Calculated properties

Cd3Zn2STe4 (space group Cm) by hybrid DFT (HSE06) -> shortest Te–neighbor distance in the first coordination shell 2.658 Å, largest Te–ligand distance in the first coordination shell 2.852 Å
Sc2Te3 (space group C2/c) by DFT (r2SCAN) -> shortest Te–neighbor distance in the first coordination shell 2.896 Å, largest Te–ligand distance in the first coordination shell 2.957 Å
MgZn3S2Te2 (space group C2) by hybrid DFT (HSE06) -> shortest Te–neighbor distance in the first coordination shell 2.636 Å, largest Te–ligand distance in the first coordination shell 2.764 Å
Hf2PtSe3STe2 (space group Cm) by r2SCAN+D3(BJ) -> shortest Te–neighbor distance in the first coordination shell 2.692 Å, largest Te–ligand distance in the first coordination shell 2.930 Å
Au2Ga2Te3Se (space group C2) by DFT (r2SCAN) -> shortest Te–neighbor distance in the first coordination shell 2.644 Å, largest Te–ligand distance in the first coordination shell 2.729 Å
InSiTe2S (space group C2) by r2SCAN+D3(BJ) -> shortest Te–neighbor distance in the first coordination shell 2.512 Å, largest Te–ligand distance in the first coordination shell 2.513 Å
Sn2TiSe4Te2 (space group C2/m) by rVV10 -> shortest Te–neighbor distance in the first coordination shell 2.763 Å, largest Te–ligand distance in the first coordination shell 2.763 Å
Ca3Sn2PbTe6 (space group C2/m) by hybrid DFT (HSE06) -> shortest Te–neighbor distance in the first coordination shell 3.157 Å, largest Te–ligand distance in the first coordination shell 3.249 Å
Sb4Se4TeS (space group P2/m) by r2SCAN+D3(BJ) -> shortest Te–neighbor distance in the first coordination shell 3.044 Å, largest Te–ligand distance in the first coordination shell 3.097 Å
AuGeTe4 (space group C2/m), ε_biax = +2.4% in the (010) plane, all other strains zero by DFT (PBEsol) (remark: doubtful) -> shortest Te–neighbor distance in the first coordination shell 2.768 Å, largest Te–ligand distance in the first coordination shell 3.411 Å
Ac2YTl3Te6 (space group C2/m) by hybrid DFT (HSE06) -> shortest Te–neighbor distance in the first coordination shell 3.123 Å, largest Te–ligand distance in the first coordination shell 3.636 Å